First-principles data

amorphous In-Ga-Zn oxide (In:Ga:Zn = 1:3:2), O atom (bonded to 2 Ga and 1 Zn; 3.97 Å from the defect) at interstitial H (charge -1; as a hydroxyl; nearest metals Zn at 2.7 Å, Ga at 2.7 Å, Ga at 2.9 Å, In at 2.9 Å and Ga at 3.2 Å) by r²SCAN (remark: not checked against measurements; a learned potential made the glass; metals trap two of the electrons, and in HSE06 such forms are almost never as stable as charge +1; without the cell's charged background, about 0.2 eV higher per unit of positive charge; with the core hole its sign may differ) -> initial-state O 1s binding-energy shift (relative to its element's mean in the defect-free film) 0.24 eV, initial-state O 1s binding-energy shift (relative to the same atom without the defect) 0.01 eV
Zn adatom on single-layer 1T-HfS₂ by r2SCAN+rVV10 -> distance to the nearest S atom (at its lowest site) 3.29 Å, height above the clean surface's outermost atom (at its lowest site) 2.55 Å, Bader charge (at its lowest site) 0.10 e, magnitude of its Hirshfeld spin moment (at its lowest site) 0.00 μB
the aqueous equilibrium [Y(C2H4NO2)(H2O)6]²⁺ + C2H4NO2⁻ ⇌ [Y(C2H4NO2)2(H2O)4]⁺ + 2 H2O, ligand, in any protonation state: glycinate by PBE0-D3(BJ)/SMD//B3LYP-D4 with no outer waters (remark: the same calculation in ωB97M-V/SMD missed its lab check; the method's mean absolute error on like measurements is 10.0 log units) -> log10 of the binding constant at 25 °C 10.4
a (001) superlattice of perovskite BaTiO3 and BaSnO3, 1 and 1 cation planes in turn, stress-free, space group Amm2 by r2SCAN+rVV10 (remark: not checked against measurements) -> share of O in the valence band edge 0.99, share of Sn in the conduction band edge 0.41, share of O in the conduction band edge 0.30, share of Ti in the conduction band edge 0.29
β-Si3N4 [P63/m], Hf on Si's site next to Hf on Si's site, in its lowest form at each charge by DD-r2SCAN (remark: not checked against measurements) -> lowest principal value of the elastic dipole (positive if it expands the crystal) (charge 0) 28.9 eV, middle principal value of the elastic dipole (positive if it expands the crystal) (charge 0) 37.8 eV, highest principal value of the elastic dipole (positive if it expands the crystal) (charge 0) 52.3 eV
gaseous CoH(iPr-amd), name: (N,N'-diisopropylacetamidinato)hydridocobalt by binary-encounter-Bethe (BEB) theory on Hartree-Fock orbitals with an ωB97M-V threshold (remark: not checked against measurements; its ionization threshold is unsure) -> peak total electron-impact ionization cross section 26.6 Å², electron energy at the peak of the ionization cross section 81 eV
clean Pt(111), ordered monolayer of the phosphonic acid C12H27O3P (R-PO(OH)2 → RPO3* + H2, R = dodecyl), 5 molecules per nm², 1 per cell by rev-vdW-DF2 (remark: not checked against measurements) -> reaction energy per molecule (from the uncoated surface and the gas, negative if favourable) -0.70 eV, reaction energy per area (from the uncoated surface and the gas, negative if favourable) -3.5 eV/nm², work function of the uncoated surface 5.98 eV
HfO₂(1̄11) (monoclinic, hydroxylated, 2.3 terminal OH + 2.3 bridging OH + 2.3 H₂O per nm²), N atom (bonded to 2 C and Hf; N-C 1.44 to 1.46 Å, N-Hf 2.04 Å) of intact adsorbed Hf(NMe2)4, coverage 0.76 per nm² by r2SCAN on r2SCAN+rVV10 geometries (remark: at best metastable, as a reacted form is lower; a bond of the surface opens) -> Bader charge of N (ground state) -1.30 e, Bader charge of N (with the core hole, counting its charge) -1.20 e, adsorbate's gain of Bader electrons with the core hole (which overstates the charge transfer) 0.11
the reaction Rh(MeCp)(chd)* → Rh(cyclo[C(CH2)CHCHCHCH])(chd)* + H* on Rh(111) precovered with 7.6 CO per nm², 1.57 nm² cell, chd: 1,3-cyclohexadiene by RPBE//rev-vdW-DF2 -> energy of the transition state less that on the clean surface, both relative to the gas 0.29 eV
a-SiO₂ terminated by OH at an areal density of 4.1 nm⁻², band of the rock of CH3 bonded to Si (mixed with the antisymmetric Si-C stretch of CH3 bonded to Si; the 3rd highest in wavenumber of 3 such; one mode per cell) at the reacting site after the step O-H* + SiMe3(NC4H8) → O-SiMe2(NC4H8)* + CH4, 1.5 nm² cell by r2SCAN+rVV10 (remark: one small patch, and a learned potential made the glass; the product may have lower forms) -> share of the named motion in the band 60 %
Fe/Cu(100), single adatom at a close-packed step by transition-state theory on PBEsol with r2SCAN+rVV10's prefactor (remark: the same calculation in r2SCAN+rVV10 missed its lab check on barriers; the prefactor is assumed, and may be tenfold off) -> rate per path of descending the step by exchange (25 °C) 47000 s⁻¹, rate per path of descending the step by exchange (100 °C) 1.8e+06 s⁻¹, rate per path of descending the step by exchange (250 °C) 1.2e+08 s⁻¹, rate per path of descending the step by exchange (400 °C) 1.2e+09 s⁻¹
a shorted capacitor of polar (Pca21) Hf0.5Zr0.5O2 (001) between RuAl(110) electrodes, 8 cation planes thick, ordered alloy, CsCl-type RuAl strained to fit the film, abrupt single-domain model, polarization counted from cubic fluorite, with 1/2 O removed and 1/2 F added for each outermost cation at its top interface, polarized away from the top interface, planes counted from the interface that the polarization points away from by r2SCAN+rVV10 (remark: not checked against measurements) -> mean cation Bader charge in cation plane 7 2.66 e, mean cation Bader charge in cation plane 8 2.34 e
interstitial H near the interface of Si2N2O on Si(001), 0.8 Å into the amorphous Si2N2O from interface 1, bonded to 1 Si at charge +1, bonded to 1 Si at charge -1 by HSE06 (remark: one site in one model; includes a wider rearrangement of the stack; this method missed its lab check) -> vertical level above valence band of Si (charge +1 to 0) 0.88 eV, relaxation energy after the vertical transition (charge +1 to 0) 0.22 eV, vertical level above valence band of Si (charge 0 to +1) 0.45 eV, relaxation energy after the vertical transition (charge 0 to +1) 0.21 eV, mass-weighted displacement ΔQ between the charge states (+1/0) 1.5 amu^½ Å
the reaction 9/2 [Cu(Me-amd)]2(g) + 9 [Al(CH3)2Cl]2(g) → Cu9Al4(s) + 9 Al(Me-amd)Cl2(g) + 5 Al(CH3)3(g) + 21 CH3(g), Me-amd: N,N'-dimethylacetamidinate by RPBE//rev-vdW-DF2 (remark: this method missed its lab check, putting depositions too far uphill) -> reaction free energy with each gas at 1 bar (400 °C) -0.07 eV
aqueous Zr(OH)₃-OZr(OH)₃ + HF reaction (Zr–O cleavage, ZrO₂ cluster model), 6 further explicit waters, etchant at 1 mol/L, a path on which the metal first binds the new group by ωB97M-V/C-PCM//B3LYP-D4 (remark: this method missed its lab check; the vibrations don't confirm a saddle; includes the metal's uptake of water; the metal may hold too few waters; forms with a further bridge, which can be much lower, were left out) -> Gibbs energy of the fourth transition state relative to the separated reactants (Zr-O breaks, 25 °C) -126.4 kJ/mol
Hf-site Sc near the a-HfO₂/a-SiO₂ interface, 0.0 Å into the amorphous HfO2 from interface 2, at a site bonded to 7 O by HSE06 (remark: one site in one model; the glass itself may hold the carrier; involves a charge at which the stack's own anions bond to each other; this method missed its lab check) -> transition level above valence band of amorphous HfO2 (+1/-1) 0.72 eV, transition level below conduction band of amorphous HfO2 (+1/-1) 4.84 eV, transition level above valence band of amorphous SiO2 (+1/-1) 1.18 eV, transition level below conduction band of amorphous SiO2 (+1/-1) 6.29 eV
OH⁻ attack in water that cleaves the Ge–O bond of Ge(OH)₃-OSiH₃ (a molecular model of SiGe oxide), no further explicit waters, etchant at 1 mol/L, associative path by LC-ωPBE-D3(BJ)/SMD//B3LYP-D4 (remark: this method missed its lab check; with so few waters the barrier may be far off) -> Gibbs energy barrier at 25 °C (largest rise from the reactants or any minimum reached first) 44.7 kJ/mol, log10 of the Eyring rate per bond in s⁻¹ (25 °C, 1 mol/L of etchant) 5.0
monoclinic zirconium dioxide [P2₁/c], Mg–vacancy defect pair (Mg_Zr–Vac_O), charge -1, spin 1/2, on the O site with 3 Zr at a mean 2.09 Å, about C1 symmetry, nucleus: Zr with 6 O at 2.05 to 2.26 Å, 3.43 Å from the atom with the most spin by DD-PBE0 on HSE06 geometries (remark: hardly checked against measurements for such a metal; much of the isotropic part may be the PAW potential's error; the isotropic part is numerically unsure by about 3 MHz; the orbital term is left out, and may be large; the isotropic part lacks core polarization) -> isotropic ⁹¹Zr hyperfine coupling a -50.5 MHz
8-formula-unit CaTiO₃ perovskite supercell with 2 Bi substituted for Ca and 2 Sc for Ti, one quasi-random cell, stress-free by HSE06 on r2SCAN+rVV10 geometries (remark: not checked against measurements; the perovskite cell's tilts and polarity may come from its cation order) -> energy relative to 0.75 perovskite CaTiO3 + 0.25 perovskite BiScO3 93.4 meV per formula unit
NbSi2 [P6222], B trapped at a vacancy of Nb, B next to 4 Si, including the vacancy's formation, B taken from α-rhombohedral B, removed Nb referred to the pure element by RPBE on rescaled r2SCAN geometries (remark: not checked against measurements) -> solution energy (without zero-point energy) 4.08 eV
TaCp(NH) adsorbed on N-terminated ε-TaN(10-11) by optB88-vdW//rev-vdW-DF2 (remark: the same calculation in rev-vdW-DF2 missed its lab check) -> formation energy (against Ta(s), CH4(g), NH3(g) and H2(g)) 2.15 eV
amorphous InGaZnO4, O atom (bonded to 2 In, 1 Ga and 1 Zn; 2.65 Å from the defect) at an O vacancy holding one H (charge -1; as H on metal; the missing O was bonded to 1 Ga and 3 Zn; nearest metals Zn at 1.6 Å, Zn at 1.8 Å, Ga at 1.9 Å, Zn at 2.0 Å and In at 3.4 Å) by r²SCAN (remark: such values missed their lab check; a learned potential made the glass; metals trap two of the electrons, and in HSE06 such forms are almost never as stable as charge +1) -> quadrupole coupling C_Q of ¹⁷O 1.72 MHz, field-gradient asymmetry η 0.42
GaP (gallium phosphide), Os substituting for Ga, net spin 1 μB at charge 0 and 2 μB at charge -1 by DD-r2SCAN (remark: the spin is unsure; such values missed their lab check) -> vertical emission energy if radiative (electron capture at charge 0) 0.64 eV, vertical photoionization energy (electron release from charge -1) 0.99 eV, vertical emission energy if radiative (hole capture at charge -1) 1.37 eV, vertical photoionization energy (hole release from charge 0) 1.71 eV
non-crystalline Ga-Zn oxide of metal composition Ga:Zn = 1:5, O atom (bonded to 4 Zn; 3.26 Å from the defect) at interstitial H (charge -1; as H on metal; nearest metals Zn at 1.7 Å, Zn at 1.7 Å, Ga at 2.9 Å, Zn at 3.2 Å and Zn at 3.2 Å) by r²SCAN (remark: such values missed their lab check; a learned potential made the glass; usually not the lowest form at this charge) -> quadrupole coupling C_Q of ¹⁷O -1.87 MHz, field-gradient asymmetry η 0.29